BaSnHfTiO6 (F-43m) / GGA-PBE / electron effective mass 0.68 m_e
AlW (Cmm2, no. 35) / PW91 / density of states within about 0.2 eV of the Fermi level 0.491 states/eV per atom